- Ba2Ca2Bi2S (barium calcium bismuth sulfide) (I4/mmm, tetragonal): r2SCAN+rVV10 mean Bader basin volume (Ba) 32.8 Å³, mean Bader basin volume (Ca) 14.9 Å³, mean Bader basin volume (Bi) 63.4 Å³, mean Bader basin volume (S) 29.6 Å³
- AgIn(SeO4)2 (R-3): DFT (r2SCAN) mean Bader basin volume (Ag) 19.9 Å³, mean Bader basin volume (In) 11.4 Å³, mean Bader basin volume (Se) 8.0 Å³, mean Bader basin volume (O) 14.0 Å³
- HgGe2S4 (I4/m): r2SCAN+rVV10 mean Bader basin volume (Hg) 40.4 Å³, mean Bader basin volume (Ge) 13.0 Å³, mean Bader basin volume (S) 30.3 Å³
- RhSrTeO6 (P312, trigonal): DFT (r2SCAN) mean Bader basin volume (Sr) 17.8 Å³, mean Bader basin volume (Rh) 11.1 Å³, mean Bader basin volume (Te) 8.8 Å³, mean Bader basin volume (O) 14.9 Å³
- C3H20Cl2N2O5Pt (P-1): r2SCAN+rVV10 mean Bader basin volume (N) 10.1 Å³, mean Bader basin volume (H) 4.3 Å³, mean Bader basin volume (Pt) 13.3 Å³, mean Bader basin volume (C) 9.2 Å³, mean Bader basin volume (O) 18.1 Å³, mean Bader basin volume (Cl) 30.7 Å³
- Hf-Rh-Zn-In compound HfRh4Zn2In (P4/mmm, tetragonal): DFT (r2SCAN) mean Bader basin volume (Hf) 12.0 Å³, mean Bader basin volume (Rh) 17.6 Å³, mean Bader basin volume (Zn) 11.5 Å³, mean Bader basin volume (In) 14.2 Å³
- Mn-Ni-Rh compound Mn2Ni3Rh3 (Pmmm, orthorhombic): DFT (r2SCAN) mean Bader basin volume (Mn) 10.0 Å³, mean Bader basin volume (Ni) 11.4 Å³, mean Bader basin volume (Rh) 15.4 Å³
- Mg6In5Bi (Immm): DFT (r2SCAN) mean Bader basin volume (Mg) 8.5 Å³, mean Bader basin volume (In) 37.4 Å³, mean Bader basin volume (Bi) 43.3 Å³